Calculated properties

## trigonal Ga2 Ni3 Zn1 (P-3m1), slab: large
r2SCAN results
hydrogen adsorption energy calculated with the r²SCAN functional: -0.52 eV
DFT-r2SCAN CH3 adsorption energy: 0.80 eV
E_ads(H) − E_ads(CH3) (r²SCAN): -1.32 eV

## monoclinic B7 Pd36 (C2), (001) surface plane, slab: large
r2SCAN results
hydrogen adsorption energy calculated with the r²SCAN functional: -0.79 eV
oxygen adsorption energy calculated with the r²SCAN functional: 0.89 eV
difference in adsorption energies (H minus O) at the r²SCAN level: -1.68 eV

## hexagonal Mg1 N3 Ti2 (P63/mcm), (11-20) surface plane
r2SCAN results
hydrogen adsorption energy calculated with the r²SCAN functional: -0.53 eV

## monoclinic C5 O4 Zr8 (P21/m), (001) surface plane, slab: large
r2SCAN results
hydrogen adsorption energy calculated with the r²SCAN functional: 0.54 eV

## fluorite-type CoSi2 (Fm-3m), (111) surface, slab: large
r2SCAN results
hydrogen adsorption energy calculated with the r²SCAN functional: -0.62 eV
nitrogen adsorption energy calculated with the r²SCAN functional: 0.32 eV
difference in adsorption energies (H minus N) at the r²SCAN level: -0.93 eV

## orthorhombic Co2 Ni1 Sn3 (Cmmm), (001) surface plane
r2SCAN results
hydrogen adsorption energy calculated with the r²SCAN functional: -0.76 eV

## Li12Ag12Cu10Te3I32 (P2), (001) surface, slab: large
r2SCAN results
hydrogen adsorption energy calculated with the r²SCAN functional: 1.05 eV
DFT-r2SCAN CO adsorption energy: -0.92 eV
E_ads(H) − E_ads(CO) (r²SCAN): 1.97 eV

## Rh4CuZn5 (P4/m), slab: large
r2SCAN results
hydrogen adsorption energy calculated with the r²SCAN functional: -0.66 eV
DFT-r2SCAN CH3 adsorption energy: 0.66 eV
E_ads(H) − E_ads(CH3) (r²SCAN): -1.31 eV

## tetragonal Au4 Pt5 (I4/mmm), (301) surface plane
r2SCAN results
hydrogen adsorption energy calculated with the r²SCAN functional: -0.58 eV
sulfur adsorption energy calculated with the r²SCAN functional: -2.00 eV
difference in adsorption energies (H minus S) at the r²SCAN level: 1.42 eV

## LiNbPd16Zn8Al6 (Fm-3m), (110) surface, slab: large
r2SCAN results
hydrogen adsorption energy calculated with the r²SCAN functional: -0.44 eV
nitrogen adsorption energy calculated with the r²SCAN functional: -1.22 eV
difference in adsorption energies (H minus N) at the r²SCAN level: 0.78 eV

## orthorhombic Cu1 S4 Si8 Zr6 (Cmcm), (010) surface plane, slab: large
r2SCAN results
hydrogen adsorption energy calculated with the r²SCAN functional: 0.80 eV
DFT-r2SCAN CO adsorption energy: -0.45 eV
E_ads(H) − E_ads(CO) (r²SCAN): 1.25 eV

## tetragonal Au1 Mn2 Rh1 (P4/nmm), (001) surface plane, slab: large
r2SCAN results
hydrogen adsorption energy calculated with the r²SCAN functional: 0.14 eV
oxygen adsorption energy calculated with the r²SCAN functional: 1.69 eV
difference in adsorption energies (H minus O) at the r²SCAN level: -1.54 eV

## orthorhombic N3 Sc1 Ti2 (Immm), (001) surface plane, slab: large
r2SCAN results
hydrogen adsorption energy calculated with the r²SCAN functional: 0.22 eV

## NiCuBe2 (Fm-3m), (110) surface, slab: large
r2SCAN results
hydrogen adsorption energy calculated with the r²SCAN functional: -0.63 eV
DFT-r2SCAN CH3 adsorption energy: 0.40 eV
E_ads(H) − E_ads(CH3) (r²SCAN): -1.04 eV

## orthorhombic Ge1 O1 Th1 (Cmcm), (021) surface plane
r2SCAN results
hydrogen adsorption energy calculated with the r²SCAN functional: -0.15 eV

## Pd3Te2Se6 (R-3), (10-11) surface, slab: large
r2SCAN results
hydrogen adsorption energy calculated with the r²SCAN functional: -0.09 eV
DFT-r2SCAN OOH adsorption energy: 4.19 eV
E_ads(H) − E_ads(OOH) (r²SCAN): -4.28 eV